| crystal | symmetry | case | functional | remark | result |
|---|---|---|---|---|---|
| CoCu2Al4 | C2/m | Ni substituting for Cu, 1 in 10 | r²SCAN | - | unit-cell edge length a 8.352 angstrom; b 2.772 angstrom; unit-cell parameter c 7.946 angstrom; doped-site bond distance d_avg, averaged over the 12 nearest neighbours 2.643 angstrom; volumetric strain based on volume per atom -0.642 % |
| Hf₂TiPt₉ | P4/mmm, tetragonal | V_Hf[0], 48-site supercell | r²SCAN+D3(BJ)-ATM+SOC | - | average DOS within approximately ±0.4 eV of the Fermi level 0.378 states/eV per atom |
| RbTiSe₂ | - | (001) surface slab, approximately 8 Å thick, indexed in the ordered unit cell, with Te on the outermost Se sites | SCAN+rVV10 | - | net magnetic moment μ 0.25 Bohr magnetons per atom |
| Zr3CoSi3 | C2/m | Mo substituting for Zr (7-fold site), 1 in 18 | BLYP | doubtful: it includes the strain energy of another functional's geometry | ΔE_sub 1.74 eV |
| Sr₂PtZn | P2₁/m, monoclinic | - | PBEsol | - | formation energy per atom -0.55 eV/atom |
| RaMoF₆ | R3̄m, rhombohedral | - | PBEsol | - | largest atomic spin magnetic moment 1.228 Bohr magnetons |
| Sr₃MoO₆ | R3̄, rhombohedral | - | HSE06 | - | unit-cell edge length a 9.792 angstrom; unit-cell parameter c 11.44 angstrom |
| AgAlSSe | I2₁2₁2₁, orthorhombic | Zn_Al, on 1 of 8 sublattice sites | r²SCAN | - | unit-cell edge length a 5.747 angstrom; b 5.930 angstrom; unit-cell parameter c 10.72 angstrom; doped-site bond distance d_avg, averaged over the 4 nearest neighbours 2.379 angstrom; volumetric strain based on volume per atom 0.027 % |
| germanium oxide(001) surface | C2/m, monoclinic | 10.5 Å slab | r²SCAN+rVV10 | - | VBM depth below vacuum 8.74 eV |
| Zr4Pd4SnGeSi2 | Pm | - | r²SCAN+rVV10 | - | calculated electronic band gap 0.70 eV |
| MgPt5Pd2 | I4/mmm | - | PBEsol | without LO-TO splitting | maximum zone-center phonon frequency (no LO-TO splitting) 299 1/cm |
| Na2CuAs | Cmcm | - | PBEsol | - | cell volume per atom 20.6 Å^3/atom |